Computed values

## amorphous HfO2 with 6.7 OH per nm², reaction O-H* + MoCp2H2 → O-MoH(C5H5)2* + H2 (MoCp2H2 = bis(cyclopentadienyl)dihydridomolybdenum), 1.19 nm² cell, gas at 10 Pa
transition-state theory on optB88-vdW//r2SCAN+rVV10 results
remark: r2SCAN+rVV10 missed its lab check on sticking probabilities; one patch of a glass that a learned potential made; with estimated vibrations
Arrhenius E_a of the reaction from the adsorbed state at 250 °C: 1.95 eV
log10 of the rate constant from the adsorbed state in s⁻¹ at 250 °C: -5.3
log10(k_−1/s⁻¹) for the reverse step at 250 °C: 3.2
lg of the reactive collision probability at the surface at 250 °C: -10.1

## W (110), bare, reaction C5H7N2* + H2O → IMe + OH* at a full inhibitor layer of 1,3-dimethylimidazol-2-ylidene (bound by IMe → C5H7N2* + ½ H2; 3.4 per nm²), 1.48 nm² cell
r2SCAN+rVV10 results
remark: other bonds change too
H–C separation at the saddle point for the bond that forms: 1.42 Å
d_TS(O–H) of the bond cleaved in the reaction: 1.17 Å
smallest of the 3 scissile carbon–tungsten bond distances at the transition state: 2.18 Å
longest carbon–tungsten distance in the transition state among the 3 such bonds broken in the reaction: 3.50 Å
lower bound on the imaginary frequency of the transition state: 1001 1/cm
ΔZPE‡ relative to the separated reactants: -0.02 eV

## a-SiO2 with a surface OH coverage of 4.1 per nm², reaction [C7H5O2]* + Ru(EtCp)2 → EtCp* + [C7H5O2]Ru(EtCp) (Ru(EtCp)2 = bis(ethylcyclopentadienyl)ruthenium) at a full inhibitor layer of benzoic acid (bound by PhCOOH + OH* → C7H5O2* + H2O; 3.4 per nm²), less one molecule per cell,, 1.45 nm² cell
r2SCAN+rVV10 results
remark: not checked against measurements; one patch of a glass that a learned potential made; the slab has a lower form
overall energy change of reaction from isolated reactants to isolated products: 3.04 eV

## clean TiN(100), reaction [C4H7O2]* + Ru(tmm)(CO)3 → [C4H7O2]Ru(tmm)(CO)2* + CO (Ru(tmm)(CO)3 = tricarbonyl(trimethylenemethane)ruthenium) at a full inhibitor layer of butanoic acid (bound by nPrCOOH → C4H7O2* + ½ H2; 5.6 per nm²), less one molecule per cell,, 1.78 nm² cell, gas at 10 Pa
transition-state theory on r2SCAN+rVV10 results
remark: not checked against measurements; from a constrained structure, not a true saddle; its electronic state is in doubt; with estimated vibrations
log₁₀ of the Arrhenius prefactor for the surface reaction starting from the adsorbed state, in s⁻¹, at 250 °C: 11.3
log10 of the rate constant from the adsorbed state in s⁻¹ at 250 °C: -30.9

## bare Ru(0001), reaction Hf(NMe2)4 → C8H23HfN4* + H* (by C-H scission; Hf(NMe2)4 = tetrakis(dimethylamido)hafnium) at a full inhibitor layer of pentanenitrile (bound by BuCN → C5H8N* + ½ H2; 2.5 per nm²), less one molecule per cell,, 1.57 nm² cell, gas at 10 Pa
transition-state theory on r2SCAN+rVV10 results
remark: not checked against measurements; a higher saddle may lie on the way; an unconfirmed saddle; assumes that the H is carried off; no path to this product was searched; with estimated vibrations
log10(r_net / s⁻¹) per site at 150 °C, competing reactions neglected: 4.1
log10(r_net / s⁻¹) per site at 250 °C, competing reactions neglected: 4.1
log10(r_net / s⁻¹) per site at 350 °C, competing reactions neglected: 4.0

## Cu (111), bare, reaction Ir(MeCp)(chd) → C12H14Ir* + H* (by C-H scission; Ir(MeCp)(chd) = (1,3-cyclohexadiene)(methylcyclopentadienyl)iridium), 0.88 nm² cell, gas at 10 Pa
transition-state theory on optB88-vdW//r2SCAN+rVV10 results
remark: r2SCAN+rVV10 missed its lab check on sticking probabilities; with estimated vibrations
Arrhenius E_a of the reaction from the adsorbed state at 250 °C: 0.99 eV
log10 of the rate constant from the adsorbed state in s⁻¹ at 250 °C: 2.9
log10(k_−1/s⁻¹) for the reverse step at 250 °C: 5.8
lg of the reactive collision probability at the surface at 250 °C: -7.3